- hydroxylated m-HfO2(-111) with terminal and bridging OH coverages of 2.3 and 2.3 nm⁻², surface Hf atom (bonded to 6 O, and to Cl of the adsorbate; 1.5 Å below the adsorbate-free surface's top heavy atom; one of 2 alike) beside reacted Si(nPr)Cl3 (split into C3H7Cl2Si (on Hf and O) and Cl (on Hf)), adsorption density 0.76 nm⁻²: PBEsol ΔSCF on r2SCAN+rVV10 geometries (remark: its lab check passed, but had no case like this; its calibration, in a metal, may not carry over; other products may be lower; less sure for a transition metal in a compound) core-level Hf 4f7/2 binding energy (from the vacuum level of the adsorbate-free surface, calibrated to one measured line) 21.05 eV
- zinc-blende ZnS(110), with one H2S for each top Zn, a third of them split into SH and H, Hf atom (in C6H18HfN3; bonded to 3 N, and to 2 S of the surface) of the adsorbed product of the step S-H* + Hf(NMe2)4 → S-Hf(NMe2)3* + HNMe2, adsorption density 0.82 nm⁻²: HSE06 ΔSCF on r2SCAN+rVV10 geometries (remark: its lab check passed, but had no case like this; the surface is metastable, as it has a lower form; its calibration, in a metal, may not carry over; the product may have lower forms; less sure for a transition metal in a compound) core-level Hf 4f7/2 binding energy (from the vacuum level of the adsorbate-free surface, calibrated to one measured line) 20.02 eV
- amorphous Al2O3 surface with F at an areal density of 7.2 atoms/nm², Hf atom (in Cl3Hf; bonded to 3 Cl, and to 2 F and O of the surface) of reacted HfCl4 (split into Cl3Hf (on F and O) and Cl (on Al)), adsorption density 0.90 nm⁻²: PBEsol ΔSCF on r2SCAN+rVV10 geometries (remark: its lab check passed, but had no case like this; one small patch, and a learned potential made the glass; the surface is metastable, as it has a lower form; its calibration, in a metal, may not carry over; other products may be lower; less sure for a transition metal in a compound) core-level Hf 4f7/2 binding energy (from the vacuum level of the adsorbate-free surface, calibrated to one measured line) 23.52 eV
- silylated SiO2 (α-cristobalite, (101) face) with 2.4 –OSi(CH₃)₃ and 2.4 residual OH per nm², Hf atom (bonded to 4 F, and to O of the surface) of intact adsorbed HfF4, adsorption density 0.61 nm⁻²: PBEsol ΔSCF on r2SCAN+rVV10 geometries (remark: its lab check passed, but had no case like this; one of several forms of this termination; its calibration, in a metal, may not carry over; less sure for a transition metal in a compound) core-level Hf 4f7/2 binding energy (from the vacuum level of the adsorbate-free surface, calibrated to one measured line) 22.60 eV
- Si(100)-(2×1):F with F–Si–Si–F dimers, Hf atom (in Cl3Hf; bonded to 3 Cl, and to 3 F of the surface) of reacted HfCl4 (split into Cl3FHf (with F from the slab, on F) and Cl (on Si)), adsorption density 0.85 nm⁻²: r2SCAN ΔSCF on r2SCAN+rVV10 geometries (remark: its lab check passed, but had no case like this; its calibration, in a metal, may not carry over; other products may be lower; less sure for a transition metal in a compound) core-level Hf 4f7/2 binding energy (from the vacuum level of the adsorbate-free surface, calibrated to one measured line) 23.41 eV
- NH2- and NH-covered beta-phase Si3N4(0001) (6.0 and 6.0 per nm², respectively), Hf atom (in HfI3; bonded to 3 I, and to 4 N of the surface) of the adsorbed product of the step N-H* + HfI4 → N-HfI3* + HI, adsorption density 0.67 nm⁻²: HSE06 ΔSCF on r2SCAN+rVV10 geometries (remark: its lab check passed, but had no case like this; its calibration, in a metal, may not carry over; the product may have lower forms; less sure for a transition metal in a compound) core-level Hf 4f7/2 binding energy (from the vacuum level of the adsorbate-free surface, calibrated to one measured line) 20.19 eV
- 4H-SiC(0001) with a monolayer of OH (one on each top Si site), Hf atom (bonded to 4 Br, and to 3 O of the surface) of intact adsorbed HfBr4, adsorption density 1.02 nm⁻²: HSE06 ΔSCF on r2SCAN+rVV10 geometries (remark: its lab check passed, but had no case like this; an idealized termination; its calibration, in a metal, may not carry over; less sure for a transition metal in a compound) core-level Hf 4f7/2 binding energy (from the vacuum level of the adsorbate-free surface, calibrated to one measured line) 21.81 eV
- clean Si-Co-Si trilayer-terminated CoSi2(111), Hf atom (bonded to 4 N, and to 3 Co of the surface) of intact adsorbed Hf(NMe2)4, adsorption density 0.91 nm⁻²: PBEsol ΔSCF on r2SCAN+rVV10 geometries (remark: its lab check passed, but had no case like this; its calibration, in a metal, may not carry over; less sure for a transition metal in a compound) core-level Hf 4f7/2 binding energy (from the Fermi level, calibrated to one measured line) 15.59 eV
- AlN(10-10), with one OH on each top Al and one H on each top N, Hf atom (in Cl3Hf; bonded to 3 Cl, and to 2 O of the surface) of the adsorbed product of the step O-H* + HfCl4 → O-HfCl3* + HCl, coverage 1.08 per nm²: r2SCAN ΔSCF on r2SCAN+rVV10 geometries (remark: its lab check passed, but had no case like this; the surface is metastable, as it has a lower form; its calibration, in a metal, may not carry over; the product may have lower forms; less sure for a transition metal in a compound) core-level Hf 4f7/2 binding energy (from the vacuum level of the adsorbate-free surface, calibrated to one measured line) 21.71 eV